First-principles data

When monoclinic KTl2F8 (C2/m, no. 12) is calculated with r2SCAN, the VB effective density of states at room temperature is 2.5e+20 cm⁻³, the splitting between the top valence band and the next same-spin band is 0.05 eV and the ΔE to VB top of opposite spin is 0.04 eV.